Computed values

HSEsol gives Sr2OTe (P4/nmm) a calculated band gap Eg of 1.87 eV.

r2SCAN gives Sc2Ni4Ga3 (R-3m) a bulk modulus of 131 GPa.

r2SCAN gives intermetallic ScPtZn (Cmcm) a resistivity ρ at 300 K of 14.5 μΩ-cm.

r2SCAN+U predicts that MnPdSeO6 (P-31c) has a bulk modulus of 140 GPa.

r2SCAN+rVV10 predicts that the (012) face of SnTe3 (tin telluride) (P2_1/m) has an E_surf of 0.35 J/m².

r2SCAN gives ScTaC (P-3m1) a volume of 15.4 Å³ per atom.

linear response in r2SCAN predicts that ZrGe (zirconium germanide) (Cmcm) (spin-orbit: if heavy) has a λep (r2SCAN, with any SOC correction) of 0.25.

r2SCAN predicts that intermetallic LiSc5In3 (P6_3/mcm) has a volume of 22.6 Å³ per atom.

r2SCANh predicts that Ba2SrTeO6 (R-3) has an enthalpy of formation of -2.56 eV/atom.

r2SCAN gives Y6CN2 (C2/m) a volume of 21.6 Å³ per atom.

r2SCAN predicts that Mg6TiO8 (Fm-3m) has a crystallographic density Dx of 3.57 g/cc, a formation energy with respect to competing phases of 32 meV per atom and a cohesive energy of 5.54 eV/atom.

r2SCAN, harmonic predicts that Ag2TiO3 (C2/c) has a min. optical phonon freq. at Γ (DFT-r2SCAN, neg. if imag.) of -21 cm^-1, a r2SCAN maximum zone-center phonon frequency without the nonanalytic correction of 724 cm^-1, a softest cell-doubling zone-boundary phonon in r2SCAN (imaginary frequencies given as negative) of -23 cm^-1, a r2SCAN imaginary soft-mode frequency (most negative value, 0 if none) of -23 cm^-1 and a highest r2SCAN phonon frequency of 738 cm^-1.

r2SCAN's bands fitted to HSE06's (with spin-orbit coupling) gives BaLaCuTe3 (Pnma) a band gap used in the calculation (HSE06 with spin-orbit coupling) of 1.12 eV.

r2SCAN gives the (213) face of chalcopyrite-type CuPN2 (remark: may be polar) an E_surf of 1.61 J/m².

r2SCAN predicts that the (10-2) face of intermetallic Pd4Cu5Al (P-1) has an E_surf of 1.59 J/m².

r2SCAN+rVV10 predicts that HgCdSe2 (mercury cadmium selenide) (P-4m2) has a bulk modulus of 54 GPa.

r2SCAN predicts that LaRhPdGe2 (lanthanum rhodium palladium germanide) (P4/nmm) has an enthalpy of formation of -0.92 eV/atom.

HSE06 gives Cu2MgSiTe4 (I-42m) a calculated band gap Eg of 1.57 eV.

r2SCAN gives intermetallic SrCaPd (P2_1/c) an enthalpy of formation of -0.48 eV/atom.

r2SCAN gives Zr2PtSi2 (zirconium platinum silicide) (C2/m) a modulus of elasticity in shear of 77 GPa and a modulus of elasticity of 201 GPa.

perturbation theory (r2SCAN) predicts that spinel Y2MgSe4 has an ion-clamped dielectric constant passed to AMSET of 5.6.

r2SCANh predicts that Mg14CdZnO16 (magnesium cadmium zinc oxide) (P4/mmm) has a static dielectric constant of 11.4.

Meep, on r2SCAN predicts that intermetallic Zr5CoIn3 (P6_3/mcm) has a dense-line contrast of the mask of 95.0 % and a best focus (BF) difference between two pitches on the photomask of 6.4 nm.

the bands' velocities (r2SCAN, with PBEsol's spin-orbit correction) predicts that Hf5Si3 (hafnium silicide) (P6_3/mcm) has a plasma energy ħω_p calculated with r2SCAN, including any SOC shift of 2.87 eV.

r2SCAN predicts that intermetallic Ti3Pd2 (I4/mmm) (treated as non-magnetic) has an enthalpy of formation of -0.47 eV/atom.

r2SCAN gives SmNbB4 (P6/mmm) a phonon-limited resistivity along the most conductive direction at 300 K of 6.99 μΩ-cm.

r2SCAN+rVV10 predicts that AgAs3 (R-3m) has a crystallographic density Dx of 7.13 g/cc, a formation energy with respect to competing phases of 183 meV per atom, a cohesive energy of 2.90 eV/atom and a DOS at the Fermi level of 0.42 per eV per atom.

vdW-DF-cx predicts that Al2SeS (P3m1) has an enthalpy of formation of -0.53 eV/atom.

Boltzmann equation in the hybrid HSE06, with Cu's mass set to 300 gives Cu3MgFe2O8 (copper magnesium iron oxide) (C2/m) (temperature: 300, mass of: Cu, mass: 300.0) a mean relative phonon linewidth at 300 K (BTE, HSE06, one element's mass changed) of 1.06 %, a proportion of lattice thermal conductivity due to interband phonon tunnelling at 300 K (Boltzmann transport, HSE06, modified mass for one element) of 1.44 %, a 4ph share of the total scattering rate of heat-carrying phonons at 300 K (HSE06 phonon BTE, mass substitution on one element) of 5.3 % and a phonon mean free path at 50% cumulative lattice thermal conductivity at 300 K (BTE, HSE06, one element's mass changed) of 236.5 nm.

r2SCAN gives LaRh2B2C (I4/mmm) a crystallographic density Dx of 8.05 g/cc, a formation energy with respect to competing phases of -16 meV per atom and a DOS at the Fermi level of 0.33 per eV per atom.

Meep, on r2SCAN with the gap of HSE06 predicts that CuPdF4 (copper palladium fluoride) (C2/m) has a wire grid polarizer contrast ratio at 193 nm of 6.5 dB and a wire-grid transmittance T at λ = 193 nm of 32 %.

r2SCAN predicts that the (100) face of Y3ZnN (yttrium zinc nitride) (Pm-3m) has an E_surf of 1.07 J/m².